Simulation summary

Within r²SCAN+rVV10, a previously adsorbate-free noncrystalline HfO2 surface in which 2.5 oxygen atoms per nm² have been exchanged for sulfur (1.20 nm² cell) (remark: a rebuilt layer, which a real surface needn't reach; one patch of a glass that a learned potential made) is found to have a shift of the vacuum level from the unmodified surface, relative to the potential deep in the slab of 0.35 eV.